Formula & System & Method & Remark & Segregation energy from its most stable site in bulk Mo, mean per solute atom (negative if bound) [eV] \\
\hline
S in the asymmetric 52.2° Σ75 (3 -4 0)/(2 -11 10) boundary of a bcc Mo bicrystal & lowest arrangement found, 1.34 solute atoms per nm² & RPBE & not checked against measurements & -2.68 \\